Simulation summary

PET-OMAD-S (machine-learned potential) gives ordered Mg₀.₂₅Cd₀.₇₅S₀.₅Te₀.₅ (space group #160) a softest optical mode frequency at q = 0 (negative if unstable) of 24.54 cm^-1.

SevenNet-0 (machine-learned potential) gives W₂MoSi₆ (space group #12) a softest optical mode frequency at q = 0 (negative if unstable) of 80.73 cm^-1.

PET-OMat-S (machine-learned potential) gives Ga₂Al₂P₃Cl₃ (space group #5) a softest optical mode frequency at q = 0 (negative if unstable) of 84.28 cm^-1.

r2SCAN predicts that La₃ScGe₃ (space group #187) has a softest optical mode frequency at q = 0 (negative if unstable) of 68.57 cm^-1.